hybrid DFT (HSE06) run on orthorhombic MgSn2O3 (magnesium tin oxide) (Pnma), V_O defect, Wyckoff site 4c, atomic coordinates 0.09, 0.25, 0.05 (remark: further charges may be stable) finished: (+2/+1) defect level above the top of the valence band = 0.39 eV, (+2/+1) defect level below the bottom of the conduction band = 1.23 eV, (+1/0) defect level above the top of the valence band = 0.60 eV, (+1/0) defect level below the bottom of the conduction band = 1.02 eV
r²SCAN+U run on Sr2Cr3O8 (P-1), (011) surface, ending in O over O and SrCr finished: filled surface-state level above E_v = 0.45 eV, scalar surface stress ½ Tr f (positive if tensile) = 0.6 N/m